Calculated properties

With AM05, we obtain for the (101) surface of TaNb9 in P4/mmm (9.6 Å film) a density of states within about 0.2 eV of the Fermi level of 1.117 states/eV per atom.

With HSE06, we obtain for the (110) surface of FeCo2Pt in P4mm (3.7 Å film) (remark: doubtful: the cells may be in different spin or electronic states, so their differences needn't come from the stated change) a density of states within about 0.2 eV of the Fermi level of 0.322 states/eV per atom, a spin polarisation near the Fermi level of -23.27 % and a largest spin moment on one atom of 3.527 μB.

Calculations on a (010) film of Co2Pt2NiAl (~7 Å thick, indexed on the ordered crystal's axes, outermost Al replaced by Cu) with HSE06 yield a density of states within about 0.2 eV of the Fermi level of 0.237 states/eV per atom, a spin polarisation near the Fermi level of -4.64 % and a largest spin moment on one atom of 2.316 μB.

With optB88-vdW, we obtain for a (100)-oriented surface of PtZn3 in Pmmn, no. 59 (thickness t = 6.5 Å) a density of states within about 0.2 eV of the Fermi level of 0.351 states/eV per atom.

With r2SCAN, we obtain for the (11-20) surface of Pd3Au2In2Sn in R3m (11.1 Å film) (remark: doubtful: the cells may differ in a second way, such as a distortion that only some of them made, so their differences needn't come from the stated change) a density of states within about 0.2 eV of the Fermi level of 0.339 states/eV per atom.

With LDA, we obtain for a (110)-oriented surface of CaScHf2N4 in Imma, no. 74 (thickness t = 6.9 Å) a density of states within about 0.2 eV of the Fermi level of 0.221 states/eV per atom.

With PBEsol, we obtain for a (110) film of Ti6C5 (~9 Å thick) a density of states within about 0.2 eV of the Fermi level of 0.420 states/eV per atom.

With r2SCAN+D3(BJ), we obtain for a (11-20)-oriented surface of MgTi2C in R-3m, no. 166 (thickness t = 7.7 Å) a density of states within about 0.2 eV of the Fermi level of 0.883 states/eV per atom.

With r2SCAN+SOC, we obtain for a (100)-oriented surface of HfCuSi2 in P4/nmm, no. 129 (thickness t = 3.7 Å) a density of states within about 0.2 eV of the Fermi level of 0.326 states/eV per atom.

Calculations on a (110)-oriented surface of NiO2F in C2221, no. 20 (thickness t = 4.0 Å) with r2SCAN yield a density of states within about 0.2 eV of the Fermi level of 0.279 states/eV per atom, a spin polarisation near the Fermi level of 100 % and a largest spin moment on one atom of 1.404 μB.

Calculations on Cr3Al4 in I4/mmm, no. 139 with HSE06 yield a density of states within about 0.2 eV of the Fermi level of 0.253 states/eV per atom, a spin polarisation near the Fermi level of -23.13 % and a largest spin moment on one atom of 2.410 μB.

With LDA, we obtain for InGa4As2Sb3 in R3m, no. 160 a density of states within about 0.2 eV of the Fermi level of 0.031 states/eV per atom.

Calculations on a (111)-oriented surface of Cu3Sn in Pm-3m, no. 221 (thickness t = 11.0 Å) with HSE06 (remark: doubtful) yield a density of states within about 0.2 eV of the Fermi level of 0.263 states/eV per atom.

With HSE12, we obtain for a (110)-oriented surface of Rh2Sn in Pnma, no. 62 (thickness t = 10.0 Å) a density of states within about 0.2 eV of the Fermi level of 0.377 states/eV per atom.

With r2SCAN+D3(BJ), we obtain for a (11-20)-oriented surface of Ti6NO2 in P-31m, no. 162 (thickness t = 5.1 Å) a density of states within about 0.2 eV of the Fermi level of 1.232 states/eV per atom.

Calculations on Pt2Sn in I4/mmm, no. 139 with HSEsol yield a density of states within about 0.2 eV of the Fermi level of 0.291 states/eV per atom and a mean Fermi velocity of 12.28 10⁵ m/s.

Calculations on a (010)-oriented surface of Y2NiGe6 in Amm2, no. 38 (thickness t = 4.0 Å) with HSE06 yield a density of states within about 0.2 eV of the Fermi level of 0.411 states/eV per atom.

With LDA, we obtain for a sheet of CoTeBr in Pmmn (2 layers) a density of states within about 0.2 eV of the Fermi level of 0.585 states/eV per atom and a largest spin moment on one atom of 0.000 μB.

Calculations on a (10-10) film of Sc6MnAs2 (~12 Å thick, indexed on the ordered crystal's axes, outermost Sc replaced by Ti) with r2SCAN yield a density of states within about 0.2 eV of the Fermi level of 0.494 states/eV per atom, a spin polarisation near the Fermi level of 8.07 % and a largest spin moment on one atom of 2.578 μB.

With PBEsol, we obtain for a (110)-oriented surface of Mg3ZnIn2 in P4/mmm, no. 123 (thickness t = 8.9 Å) a density of states within about 0.2 eV of the Fermi level of 0.435 states/eV per atom.

With HSE06, we obtain for a (001) film of Ag4Cu5 (around 12 Å thick, {531} surface in the parent cubic setting, substitutional Pt on the outermost Ag sites) a density of states within about 0.2 eV of the Fermi level of 0.243 states/eV per atom.

With TM, we obtain for BaDy2NiO5 in Immm, no. 71 a density of states within about 0.2 eV of the Fermi level of 0.429 states/eV per atom, a spin polarisation near the Fermi level of -69.96 % and a largest spin moment on one atom of 4.774 μB.

Calculations on a (11-20)-oriented surface of PtPd in P-6m2, no. 187 (thickness t = 4.1 Å) with LDA (remark: doubtful) yield a density of states within about 0.2 eV of the Fermi level of 2.444 states/eV per atom.

Calculations on W2Co3Pt4 in C2/m with HSE06 yield a density of states within about 0.2 eV of the Fermi level of 0.309 states/eV per atom, a spin polarisation near the Fermi level of -32.39 % and a largest spin moment on one atom of 1.878 μB.